Simulation summary

Task: estimate the r2SCAN ΔSCF on r2SCAN+rVV10 geometries result for a Cl atom (bonded to Mo) of intact adsorbed MoO2Cl2 on bare (10-10) facet of hexagonal wurtzite ZnO (adsorbate coverage of 0.75 per nm²) (remark: its lab check passed, but had no case like this; partly dissociated, with a bond stretched by over 18%; at best metastable, as a reacted form is lower; less sure, as electrons probably drifted into a level that the hole pulls down).
Answer: E_B(Cl 2p3/2) (adsorbate-free surface E_vac = 0, calibrated to one experimental line) 204.24 eV

Task: estimate the HSE06 ΔSCF on r2SCAN geometries result for an O atom (neighbours Ga at 2.10 Å (which has 5 O), In at 2.13 Å (6 O), In at 2.15 Å (6 O), In at 2.22 Å (6 O)) in In-Ga-O in the amorphous phase (In:Ga at. ratio 2:1) (defect-free, melt-quenched sample 5) (remark: not checked against measurements; a learned potential made the glass).
Answer: O 1s binding energy relative to the average for oxygen in the defect-free film -0.28 eV

Q: What does r2SCAN+rVV10 give for a bilayer of WSSe (Se-W-S from the bottom) on WSSe (S-W-Se from the bottom) sliding from AbA BcB to AbA CaC stacking (at +4% biaxial strain, sites lettered from the bottom, anions in capitals) (remark: not checked against measurements)?
A: The lattice parameter fixed to that of the isolated monolayer at the same strain is 3.366 angstrom, the magnitude of ΔV across a lone WSSe layer on this lattice is 0.675 V, the change in the vacuum-to-vacuum electric potential difference, top minus bottom is 97.7 mV, the switchable P_2D (half the absolute change in vertical dipole per area) is 0.433 pC/m, the interlayer binding energy is 20.20 meV Å⁻² and the sliding barrier ΔE is 15.27 meV per unit cell.

Task: estimate the r2SCAN+rVV10 result for a gain peak (mostly the antisymmetric N-C stretch of CH3 bonded to N) in the infrared difference spectrum (after less before, reacting groups only, field normal to the surface, 20 cm-1 line width) of the step S-H* + Hf(NMe2)4 → S-Hf(NMe2)3* + HNMe2 on Ge(100)-(2×1), with one SH and one H on each dimer, and every SH on the same side of the row (1.3 nm² cell) (remark: the product may have lower forms).
Answer: band position (harmonic approximation) 1180 cm-1

Task: estimate the PBE0-D3(BJ)/SMD//B3LYP-D4 result for the aqueous cleavage of the Si-N bond of SiF3-NHSi(OH)3 (a cluster model of silicon nitride) by H3PO4 (3 further explicit waters, etchant at 1 mol/L, associative path) (remark: this method missed its lab check; the vibrations don't confirm a saddle).
Answer: activation free energy from the separated reactants to the first transition state (Si–O bond formation) at 25 °C 21.6 kJ/mol

Task: estimate the r2SCAN on r2SCAN+rVV10 geometries result for an O atom (in C11H19O2; bonded to C, and to Zr of the surface; accepting an H bond from O; one of 2 alike) of reacted 2,2,6,6-tetramethyl-3,5-heptanedione (enol) (split into C11H19O2 (on Zr) and H (on O)) on hydroxylated m-ZrO2(-111) at a bridging OH coverage of 4.5 nm⁻² (adsorbate coverage of 0.56 per nm²) (remark: other products may be lower).
Answer: net Bader charge of the oxygen atom in the ground state -1.28 e, QTAIM charge of O in the presence of the core hole, including the hole's charge -0.77 e, screening electrons gained by the adsorbate with the core hole (Bader count, which overstates charge transfer) 0.19 and range of initial-state O 1s core-level shifts among like atoms (max − min) 0.08 eV

Q: What does HSE06 ΔSCF on r2SCAN+rVV10 geometries give for a surface Hf atom (bonded to 3 O and 4 F, and to C of the adsorbate; 2.2 Å below the adsorbate-free surface's top heavy atom) beside intact adsorbed AlMe3 on F-terminated m-HfO2(-111) (18.3 F nm⁻²) (adsorbate coverage of 0.76 per nm²) (remark: its lab check passed, but had no case like this; the surface is metastable, as it has a lower form; partly dissociated, with a bond stretched by over 18%; at best metastable, as a reacted form is lower; a bond of the surface opens; less sure, as electrons probably drifted into a level that the hole pulls down; less sure for a transition metal in a compound)?
A: The Hf 4f7/2 chemical shift referenced to the substrate's own Hf 4f7/2 line is 0.57 eV.

Task: estimate the LAK on r2SCAN geometries result for an O atom (bonded to 2 In and 2 Ga; 3.36 Å from the defect) at an O vacancy (charge +2; the missing O was bonded to 1 In and 2 Ga; nearest metals Ga at 2.4 Å, In at 2.5 Å, Ga at 2.5 Å, In at 3.1 Å and Ga at 3.6 Å) in In-Ga-O in the amorphous phase (In:Ga at. ratio 1:2) (remark: such values missed their lab check; a learned potential made the glass; includes a lasting rearrangement of the glass).
Answer: ¹⁷O quadrupolar coupling constant C_Q 3.28 MHz